rev-vdW-DF2 run on the reaction Ti(CH3)* → Ti* + CH3* on Si/Ti-terminated Ti5Si3(0001) finished: Ti-C bond length in the transition state (breaking bond) = 2.93 Å, ν‡ (magnitude of the imaginary frequency, fixed slab) = 105 cm-1, transition-state net Bader charge of the adsorbate = 0.28 e, ZPE difference between transition state and initial state = -0.03 eV